First-principles data

Compound	System	Method	Remark	Initial-state contribution to the defect-induced N 1s binding-energy shift ΔE$_{B}$, averaged over 2 atoms at a distance of 2.0 Å from the defect center [eV]	Initial-state N 1s binding energy shift due to the defect, for a single atom 2.1 Å from the defect centre [eV]	Initial-state O 1s binding energy shift due to the defect, for a single atom 3.1 Å from the defect centre [eV]	Initial-state contribution to the defect-induced Ga 2p binding-energy shift ΔE$_{B}$, averaged over 5 atoms at a distance of 3.1 Å from the defect center [eV]	Initial-state contribution to the defect-induced O 1s binding-energy shift ΔE$_{B}$, averaged over 2 atoms at a distance of 3.3 Å from the defect center [eV]	Initial-state Ga 2p binding energy shift due to the defect, for a single atom 3.3 Å from the defect centre [eV]
SiO$_{2}$/GaN system (polar GaN orientations)	Ga dangling bond (backed by three N) with Ge in place of the Ga (charge 0; 0.4 Å into the GaN from the interface at the Ga face (0001) of GaN; nearest its centre are Ge at 0.0 Å, N at 2.0 Å and N at 2.0 Å) in a stack	PBEsol on HSE06 geometries	atoms' shifts narrowly missed their lab check; one small model of the interface	0.09	0.02	0.05	0.04	0.04	0.02